DFT results

| crystal | space group | system | theory | remark | result |
|---|---|---|---|---|---|
| Sr2Ag2S2Se | C2/m, monoclinic | - | DFT (r2SCAN) | - | calculated density 4.988 g/cc; average nearest-neighbour interatomic distance 2.673 Å; cell parameter a 14.67 Å; b 4.350 Å; c-axis lattice parameter 5.903 Å; angle between the a and c axes of the conventional cell 109.2 deg |
| Ca2Sb | P4/nmm | on the lattice of Y2Sb | DFT (r2SCAN) | doubtful | bulk resistivity at room temperature 179.7 μΩ cm |